{"compound": "S", "space_group": "Pnnm", "system": "-3% biaxial strain in the (001) plane", "method": "rev-vdW-DF2", "remark": "doubtful", "harmonic mean of the directional hole effective masses [mₑ]": 1.336}
{"compound": "LaSrO2Br", "space_group": "I4mm", "method": "revTPSS", "remark": "doubtful", "harmonic mean of the directional hole effective masses [mₑ]": 2.578}
{"compound": "rhombohedral GaInSc2O6", "space_group": "R3", "system": "uniaxially strained by +0.75% along [11-20]", "method": "r²SCAN", "mean lateral strain ε_lat [%]": -0.257}
{"compound": "orthorhombic Pt4Mg2B", "space_group": "Cmmm", "system": "(001) biaxial strain, ε = -1%", "method": "r²SCAN", "atomic volume [Å³/atom]": 15}
{"compound": "triclinic Al6Zr3HfSc2", "space_group": "P1", "method": "N12", "remark": "doubtful: it includes the strain energy of another functional's geometry", "energy per atom referenced to the Imm2-ordered phase with 33% unlike pairs [meV atom⁻¹]": -3.316}
{"compound": "cubic CoIrScGe", "space_group": "F-43m", "method": "PET-OMat-S (machine-learned potential)", "compression modulus [GPa]": 166}
{"compound": "cubic In3Pu", "space_group": "Pm-3m", "method": "LDA", "remark": "not the ground state", "compression modulus [GPa]": 74}
{"compound": "tetragonal Ga2Y2Ge2N", "space_group": "I4/mmm", "system": "under 7.5 GPa pressure", "method": "GGA-PBEsol", "atomic volume [Å³/atom]": 17}